gas-phase ion-pair formation e⁻ + Ti(NMe2)(OH) → Ti(NMe2)⁺ + OH⁻ + e⁻ / CCSD(T)//ωB97X-D3(BJ) (remark: not checked against measurements) / thermochemical onset at 0 K 9.58 eV
V_O in Pt(111)/a-SiO2/Pt(111), site coordinated to 2 Pt and 1 Si, 1.5 Å from the electrode's surface plane at interface 1, 9.9×10¹³ cm⁻² / HSE06 (remark: one site in one model; run without spin) / Bader electron transfer from the defect to the electrode 1.06
isolated neutral N–As diatomic system, lowest electronic state found, relative to the separated-atom limit / scalar-relativistic ωB97M-V (remark: not checked against measurements) / potential energy of interaction with the atoms 0.9 Å apart 58.40 eV / potential energy of interaction with the atoms 1 Å apart 31.86 eV / potential energy of interaction with the atoms 1.1 Å apart 15.34 eV / potential energy of interaction with the atoms 1.2 Å apart 5.454 eV / potential energy of interaction with the atoms 1.3 Å apart -0.181 eV / potential energy of interaction with the atoms 1.4 Å apart -3.143 eV
substitutional Ge on the Ru site in amorphous Ru50Ta50, arithmetic mean over sites / r2SCAN (remark: a learned potential made the glass) / Bader effective charge of Ge, positive for electron loss -0.45 e / volume enclosed by the zero-flux surfaces around Ge 15.1 Å3 / magnetic moment of Ge 0.0 μB / shortest interatomic distance from Ge 2.48 Å
Ru(3-1-20) surface (P6_3/mmc), miscut from (10-10), no reconstruction, short first interlayer spacing on the terrace, second-lowest-energy step-edge termination (PBEsol), minimum coordination number 5 at Ru / LDA on rescaled PBEsol geometries (remark: not checked against measurements) / work function Φ 4.66 eV [observed: Ru (hcp, P63/mmc): work function 4.71 eV (298 K)]
an isolated pair of neutral K and V atoms, lowest electronic state found, relative to the separate atoms / scalar-relativistic ωB97M-V (remark: not checked against measurements) / potential energy of interaction with the atoms 1.1 Å apart 52.97 eV / potential energy of interaction with the atoms 1.2 Å apart 35.87 eV / potential energy of interaction with the atoms 1.3 Å apart 24.34 eV / potential energy of interaction with the atoms 1.4 Å apart 16.42 eV / potential energy of interaction with the atoms 1.5 Å apart 11.00 eV / potential energy of interaction with the atoms 1.6 Å apart 7.343 eV
an isolated pair of neutral Sr and Pd atoms, lowest electronic state found, head-on collision, by centre-of-mass energy / scalar-relativistic ωB97M-V (remark: not checked against measurements) / r_min at 1 eV 1.929 Å / r_min at 3 eV 1.813 Å / r_min at 10 eV 1.616 Å / r_min at 30 eV 1.396 Å / r_min at 100 eV 1.137 Å / r_min at 300 eV 0.911 Å
reaction Co(acac)2(g) + 3 AlH(CH3)2(g) → CoAl(s) + 2 AlH2(CH3)(g) + 2 CH2CCHCCH(g) + 4 CO(g) + 17/2 H2(g), acac: acetylacetonate / RPBE//rev-vdW-DF2 (remark: this method missed its lab check, putting depositions too far uphill) / ZPE-uncorrected reaction energy (electronic energies only) 13.65 eV / reaction free energy at 200 °C with each gas at 1 bar 3.42 eV / reaction free energy at 300 °C with each gas at 1 bar 1.73 eV / reaction free energy at 400 °C with each gas at 1 bar 0.03 eV